Simulation summary

Ga4AlPN3Sb in Cm
functional: LDA
remark: doubtful: it includes the strain energy of another functional's geometry
ΔH_mix relative to Ga₄AlP₄Sb (Imm2) and Ga₄AlN₄Sb (Imm2): 87.44 meV atom⁻¹